DFT results

Task: estimate the r2SCAN result for ZnNiLu2 in Amm2, orthorhombic.
Answer: formation energy per atom -0.4 eV/atom

Task: estimate the r2SCAN result for InTaTiC in P63mc, hexagonal.
Answer: formation energy per atom -0.7 eV/atom

Task: estimate the PBEsol result for Ga6NP4As in R3, rhombohedral.
Answer: formation energy per atom -0.3 eV/atom

Task: estimate the TM result for AlGaCaSe4 in Cmcm, orthorhombic.
Answer: formation energy per atom -1.0 eV/atom

Task: estimate the PET-MAD-S 1.6 (machine-learned potential) result for CuSrGe in I41md, tetragonal.
Answer: formation energy per atom -0.5 eV/atom

Q: What does SevenNet-0+D3(BJ) (machine-learned potential) give for Al2Sn2Si2O11 in P-1?
A: The formation energy per atom is -2.4 eV/atom.

Task: estimate the vdW-DF3-opt2 result for PbGeSTe in Cm, monoclinic.
Answer: formation energy per atom -0.4 eV/atom

Q: What does r²SCAN+D3(BJ) give for Bi3SbSe4Te2 in Cm, monoclinic?
A: The formation energy per atom is -0.3 eV/atom.

Q: What does PET-OMAD-S (machine-learned potential) give for CuAuMg2 in P4/mmm, tetragonal?
A: The formation energy per atom is -0.3 eV/atom.

Q: What does r2SCAN give for Hf2VAu in P4/mmm?
A: The formation energy per atom is -0.2 eV/atom.

Q: What does PBEsol give for AlNiRuMg in F-43m, cubic?
A: The formation energy per atom is -0.3 eV/atom.

Q: What does PET-OMAD-S (machine-learned potential) give for Ga3Mg in P4/mmm, tetragonal?
A: The formation energy per atom is -0.1 eV/atom.

Task: estimate the rVV10 result for SiS2F5 in C2/m, monoclinic.
Answer: formation energy per atom -2.1 eV/atom

Q: What does r²SCAN-L give for VTa2NbC2 in Pm, monoclinic (remark: doubtful: it includes the strain energy of another functional's geometry)?
A: The formation energy per atom is -0.6 eV/atom.

Task: estimate the LDA result for LiNa3Cs2F6 in C2, monoclinic.
Answer: formation energy per atom -3.1 eV/atom

Q: What does SevenNet-l3i5 (machine-learned potential) give for Al3AgAs2Se2 in P-4m2, tetragonal?
A: The formation energy per atom is -0.5 eV/atom.